Simulation summary

gold gallium telluride AuGaTe2 in I4/mcm, No. 140 by PBE => density of states within about 0.4 eV of the Fermi level 0.527 states/eV per atom
Sn4Ge7Si in P3m1, No. 156, +0.8% biaxial strain in the (0001) plane by LDA => density of states within about 0.4 eV of the Fermi level 0.142 states/eV per atom, mean in-plane stress, positive in tension 1.066 GPa
BaSr2Pb3O9 in P4/mmm by PBEsol (remark: doubtful) => density of states within about 0.4 eV of the Fermi level 0.094 states/eV per atom
intermetallic Ni9Pt2Co in P4/mmm, No. 123 by PBE => density of states within about 0.4 eV of the Fermi level 1.474 states/eV per atom, spin polarisation near the Fermi level -60.75 %, largest spin moment on one atom 1.833 μB